Crystal; Symmetry; Case; Theory; Remark; Result
a-InGaZnO (In:Ga:Zn = 5:1:3); -; "Ga atom (bonded to 4 O; to 5 O without the defect; 3.56 Å from the defect) at an O vacancy holding one H (charge -1; as H on metal; the missing O was bonded to 2 In and 2 Zn; nearest metals In at 1.6 Å, In at 2.0 Å, Zn at 2.1 Å, Zn at 3.2 Å and Zn at 3.5 Å)"; DFT-r2SCAN; "such values missed their lab check; a learned potential made the glass; metals trap two of the electrons, and in HSE06 such forms are almost never as stable as charge +1"; "C_Q(⁷¹Ga) 11.1 MHz; EFG asymmetry parameter η 0.65"
CaAu2; Imma; monocrystalline with (001) top facet, current flow along [100], zero surface specularity; r2SCAN + a Boltzmann size-effect model; "not checked against measurements; its bulk resistivity comes from a calculation that missed its lab check"; "resistivity at 295 K for a film thickness of 5 nm 21.3 μΩ·cm; resistivity at 295 K for a film thickness of 10 nm 15.8 μΩ·cm; resistivity at 295 K for a film thickness of 20 nm 12.8 μΩ·cm"